Calculated properties

r2SCAN predicts that LiCu₃ZrTe₄ in P4̄3m, #215 has an onset of strong absorption (10 per μm) of 2.213 eV, a reflectance at 589 nm of 34.65 %, a refractive index at 589 nm of 3.847, an extinction coefficient at 589 nm of 0.230, a refractive index at 193 nm of 2.118 and an extinction coefficient at 193 nm of 1.564.
rev-vdW-DF2 predicts that a sheet of TiSn2Pt2Se10 in C2/m (2 layers) has an ionization energy of 5.60 eV.